{"formula": "CaAgGaSb₂", "sg": "P3m1, #156", "xc": "PBE", "average DOS within approximately ±0.2 eV of the Fermi level [states/eV per atom]": 0.278}
{"formula": "GeBiSb₃Te₇", "sg": "P3m1, #156", "xc": "rVV10", "remark": "doubtful: the gap is so narrow that the bands may be inverted", "directionally averaged hole effective mass (harmonic mean) [m_e]": 0.058}